crystal	space group	method	result
lanthanum copper titanium oxide LaCu3Ti4O12	Im-3	r2SCAN+U	cell volume per atom 10.4 Å³ per atom
barium copper phosphide BaCu6P4	I4/mmm	r2SCAN meta-GGA	nearest-neighbour bond length d(Cu–P) 2.30 angstrom; nearest-neighbour bond length d(Ba–P) 3.34 angstrom
thallium yttrium plutonium telluride Tl3Y2PuTe6	C2/m	r2SCAN+rVV10 shifted to the HSE06 gap	calculated blueshift of the absorption onset from the bandgap 0.28 eV; direct absorption edge (α = 10 μm⁻¹) 2.92 eV; coefficient of direct absorption for 589 nm light 3.5 per μm; limiting efficiency of a 0.5-micrometre-thick solar cell based on the direct absorption spectrum 24.7 %
TiIr2 intermetallic	C2/m	r2SCAN meta-GGA	electronic density of states N(EF) with SO coupling 0.48 per eV per atom; cohesive energy per atom with spin-orbit coupling (SOC) 6.62 eV per atom